{"compound": "AlFeP₂S₆", "system": "atomically thin sheet", "method": "GGA-PBEsol", "electron affinity [eV]": 4.36}